Calculated properties

## PdRhF6 in P21/c
r2SCAN results
n(Pd 4d) per atom summed over filled states: 8.0
normalized first moment of the occupied Pd 4d projected density of states about the VBM: -2.93 eV
n(Rh 4d) per atom summed over filled states: 6.9
normalized first moment of the occupied Rh 4d projected density of states about the VBM: -2.43 eV
n(F 2p) per atom summed over filled states: 5.5
normalized first moment of the occupied F 2p projected density of states about the VBM: -4.55 eV

## Co2NbNi in R-3m, #166
r2SCAN results
n(Nb 4d) per atom summed over filled states: 4.4
band center ε_4d − EF of occupied Nb states: -3.32 eV
n(Co 3d) per atom summed over filled states: 7.9
band center ε_3d − EF of occupied Co states: -2.14 eV
n(Ni 3d) per atom summed over filled states: 8.8
band center ε_3d − EF of occupied Ni states: -2.37 eV

## AgLaO8Se2 in P-1, #2
r2SCAN results
n(Se 4p) per atom summed over filled states: 1.4
normalized first moment of the occupied Se 4p projected density of states about the VBM: -6.33 eV
n(O 2p) per atom summed over filled states: 4.8
normalized first moment of the occupied O 2p projected density of states about the VBM: -3.25 eV

## Ag6Br12Mn in R-3, #148
r2SCAN+U+rVV10 results
n(Ag 4d) per atom summed over filled states: 9.7
band center ε_4d − EF of occupied Ag states: -3.21 eV
n(Mn 3d) per atom summed over filled states: 5.2
band center ε_3d − EF of occupied Mn states: -3.76 eV
n(Br 4p) per atom summed over filled states: 5.4
band center ε_4p − EF of occupied Br states: -2.49 eV

## Ni2RuSc8 in C2/m, #12
r2SCAN results
n(Sc 3d) per atom summed over filled states: 1.9
band center ε_3d − EF of occupied Sc states: -1.36 eV
n(Ni 3d) per atom summed over filled states: 8.8
band center ε_3d − EF of occupied Ni states: -2.03 eV
n(Ru 4d) per atom summed over filled states: 7.6
band center ε_4d − EF of occupied Ru states: -2.13 eV

## Nb2VW8 in C2/m, #12
r2SCAN results
n(Nb 4d) per atom summed over filled states: 4.3
band center ε_4d − EF of occupied Nb states: -2.35 eV
n(V 3d) per atom summed over filled states: 3.9
band center ε_3d − EF of occupied V states: -1.78 eV
n(W 5d) per atom summed over filled states: 4.9
band center ε_5d − EF of occupied W states: -2.68 eV

## Rh3SnTi2 in P-3m1, #164
r2SCAN results
n(Ti 3d) per atom summed over filled states: 2.7
band center ε_3d − EF of occupied Ti states: -2.90 eV
n(Rh 4d) per atom summed over filled states: 8.4
band center ε_4d − EF of occupied Rh states: -3.30 eV
n(Sn 5s) per atom summed over filled states: 1.3
band center ε_5s − EF of occupied Sn states: -8.79 eV

## Cs2F5OTiTl in I4mm, #107
r2SCAN results
n(Ti 3d) per atom summed over filled states: 1.9
normalized first moment of the occupied Ti 3d projected density of states about the VBM: -3.14 eV
n(O 2p) per atom summed over filled states: 4.8
normalized first moment of the occupied O 2p projected density of states about the VBM: -1.21 eV
n(F 2p) per atom summed over filled states: 5.7
normalized first moment of the occupied F 2p projected density of states about the VBM: -3.15 eV

## Cu2LaMg4 in Cmmm, #65
r2SCAN results
n(La 5d) per atom summed over filled states: 2.5
band center ε_5d − EF of occupied La states: -1.78 eV
n(La 4f) per atom summed over filled states: 0.1
band center ε_4f − EF of occupied La states: -1.43 eV
n(Cu 3d) per atom summed over filled states: 9.8
band center ε_3d − EF of occupied Cu states: -3.05 eV

## C18H16MnN5O4 in P-1, #2
r2SCAN+rVV10 results
n(N 2p) per atom summed over filled states: 3.3
normalized first moment of the occupied N 2p projected density of states about the VBM: -4.78 eV
n(H 1s) per atom summed over filled states: 0.7
normalized first moment of the occupied H 1s projected density of states about the VBM: -6.27 eV

## Au5V in Cmmm, #65
r2SCAN results
n(V 3d) per atom summed over filled states: 3.8
band center ε_3d − EF of occupied V states: -1.48 eV
n(Au 5d) per atom summed over filled states: 9.7
band center ε_5d − EF of occupied Au states: -4.56 eV

## P3ScZr2 in Pnma, #62
r2SCAN results
n(Sc 3d) per atom summed over filled states: 1.9
band center ε_3d − EF of occupied Sc states: -3.28 eV
n(Zr 4d) per atom summed over filled states: 3.0
n(P 3p) per atom summed over filled states: 3.9
band center ε_3p − EF of occupied P states: -3.87 eV

## Nb2S3Se in R-3m, #166
r2SCAN+rVV10 results
n(Nb 4d) per atom summed over filled states: 4.0
n(Se 4p) per atom summed over filled states: 4.3
band center ε_4p − EF of occupied Se states: -3.31 eV
n(S 3p) per atom summed over filled states: 4.4
band center ε_3p − EF of occupied S states: -3.74 eV

## Na2PaSb2Se6 in C2/m
r2SCAN+rVV10 results
n(Se 4p) per atom summed over filled states: 4.6
normalized first moment of the occupied Se 4p projected density of states about the VBM: -3.25 eV

## AsAuO8P2 in C2/m, #12
r2SCAN results
n(P 3p) per atom summed over filled states: 1.0
normalized first moment of the occupied P 3p projected density of states about the VBM: -7.04 eV
n(O 2p) per atom summed over filled states: 4.9
normalized first moment of the occupied O 2p projected density of states about the VBM: -4.69 eV

## AlNb2Pd in P4/mmm, #123
r2SCAN results
n(Nb 4d) per atom summed over filled states: 4.3
band center ε_4d − EF of occupied Nb states: -2.16 eV
n(Pd 4d) per atom summed over filled states: 9.2
band center ε_4d − EF of occupied Pd states: -3.77 eV
n(Al 3p) per atom summed over filled states: 2.3
band center ε_3p − EF of occupied Al states: -2.92 eV

## BaNbSe4Tl in P2_1/m, #11
r2SCAN+rVV10 results
n(Se 4p) per atom summed over filled states: 4.6
normalized first moment of the occupied Se 4p projected density of states about the VBM: -1.59 eV

## Cs2NaCeCl6 in Fm-3m
r2SCAN+U results
n(Cs 5p) per atom summed over filled states: 6.0
normalized first moment of the occupied Cs 5p projected density of states about the VBM: -8.22 eV
n(Ce 5d) per atom summed over filled states: 1.6
n(Ce 4f) per atom summed over filled states: 1.2
normalized first moment of the occupied Ce 4f projected density of states about the VBM: -0.27 eV
n(Cl 3p) per atom summed over filled states: 5.6

## V3Co20B6 in Fm-3m
r2SCAN results
n(V 3d) per atom summed over filled states: 3.9
band center ε_3d − EF of occupied V states: -2.55 eV
n(Co 3d) per atom summed over filled states: 7.8
band center ε_3d − EF of occupied Co states: -2.59 eV
n(B 2p) per atom summed over filled states: 2.9
band center ε_2p − EF of occupied B states: -4.71 eV

## K3Pm3NpS8 in R-3m
r2SCAN+rVV10 results
n(S 3p) per atom summed over filled states: 4.8
normalized first moment of the occupied S 3p projected density of states about the VBM: -2.00 eV

## GdNaPo2 in R-3m, #166
r2SCAN+rVV10 results
n(Gd 5d) per atom summed over filled states: 1.8
normalized first moment of the occupied Gd 5d projected density of states about the VBM: -2.26 eV
n(Gd 4f) per atom summed over filled states: 7.1
normalized first moment of the occupied Gd 4f projected density of states about the VBM: -5.46 eV
n(Po 6p) per atom summed over filled states: 4.7
normalized first moment of the occupied Po 6p projected density of states about the VBM: -1.81 eV

## BiP2RbS6 in P2_1, #4
r2SCAN+rVV10 results
n(Rb 4p) per atom summed over filled states: 6.0
normalized first moment of the occupied Rb 4p projected density of states about the VBM: -9.55 eV
n(Bi 6s) per atom summed over filled states: 2.0
normalized first moment of the occupied Bi 6s projected density of states about the VBM: -9.84 eV
n(Bi 6p) per atom summed over filled states: 2.1
n(P 3p) per atom summed over filled states: 2.9

## C8H16MnN6O8 in P2_1/c, #14
r2SCAN+rVV10 results
n(Mn 3d) per atom summed over filled states: 5.2
normalized first moment of the occupied Mn 3d projected density of states about the VBM: -1.57 eV
n(C 2p) per atom summed over filled states: 2.4
normalized first moment of the occupied C 2p projected density of states about the VBM: -6.56 eV
n(O 2p) per atom summed over filled states: 5.0
normalized first moment of the occupied O 2p projected density of states about the VBM: -5.37 eV

## Cu5SnU in P6_3/mmc, #194
r2SCAN results
n(U 6d) per atom summed over filled states: 3.0
band center ε_6d − EF of occupied U states: -3.20 eV
n(U 5f) per atom summed over filled states: 3.0
band center ε_5f − EF of occupied U states: -0.57 eV
n(Cu 3d) per atom summed over filled states: 9.7
band center ε_3d − EF of occupied Cu states: -3.23 eV

## 8-MnP4 in C2/c
r2SCAN results
n(Mn 3d) per atom summed over filled states: 6.2
normalized first moment of the occupied Mn 3d projected density of states about the VBM: -1.79 eV
n(P 3p) per atom summed over filled states: 3.4
normalized first moment of the occupied P 3p projected density of states about the VBM: -4.93 eV

## Au2ScY2 in P4/mbm, #127
r2SCAN results
n(Y 4d) per atom summed over filled states: 2.2
band center ε_4d − EF of occupied Y states: -2.16 eV
n(Sc 3d) per atom summed over filled states: 1.7
band center ε_3d − EF of occupied Sc states: -1.10 eV
n(Au 5d) per atom summed over filled states: 9.5
band center ε_5d − EF of occupied Au states: -5.17 eV

## AlCrO8W2 in P2/c, #13
r2SCAN+U results
n(Al 3p) per atom summed over filled states: 0.6
normalized first moment of the occupied Al 3p projected density of states about the VBM: -6.11 eV
n(Cr 3d) per atom summed over filled states: 4.1
normalized first moment of the occupied Cr 3d projected density of states about the VBM: -3.04 eV
n(W 5d) per atom summed over filled states: 3.2
normalized first moment of the occupied W 5d projected density of states about the VBM: -5.06 eV

## GeKLaS4 in P2_1, #4
r2SCAN+rVV10 results
n(K 3p) per atom summed over filled states: 6.0
normalized first moment of the occupied K 3p projected density of states about the VBM: -12.82 eV
n(La 5d) per atom summed over filled states: 1.7
n(La 4f) per atom summed over filled states: 0.2
normalized first moment of the occupied La 4f projected density of states about the VBM: -1.22 eV
n(Ge 4s) per atom summed over filled states: 1.1

## CuGe4Zr2 in Cmcm, #63
r2SCAN results
n(Ge 4p) per atom summed over filled states: 2.8
band center ε_4p − EF of occupied Ge states: -3.32 eV

## IrLa2PtZn in P4/nmm, #129
r2SCAN results
n(Pt 5d) per atom summed over filled states: 9.1
band center ε_5d − EF of occupied Pt states: -3.27 eV
n(Zn 3d) per atom summed over filled states: 10
band center ε_3d − EF of occupied Zn states: -7.48 eV

## Ca2GaGe2 in P4/mbm, #127
r2SCAN results
n(Ga 4s) per atom summed over filled states: 1.3
band center ε_4s − EF of occupied Ga states: -6.11 eV
n(Ga 4p) per atom summed over filled states: 2.4
band center ε_4p − EF of occupied Ga states: -2.72 eV
n(Ge 4s) per atom summed over filled states: 1.5
band center ε_4s − EF of occupied Ge states: -8.38 eV

## Cl6MgSnV in P-31c, #163
r2SCAN+U results
n(Sn 5s) per atom summed over filled states: 2.0
normalized first moment of the occupied Sn 5s projected density of states about the VBM: -5.50 eV
n(Sn 5p) per atom summed over filled states: 1.2
n(V 3d) per atom summed over filled states: 3.6
normalized first moment of the occupied V 3d projected density of states about the VBM: -0.86 eV
n(Cl 3p) per atom summed over filled states: 5.6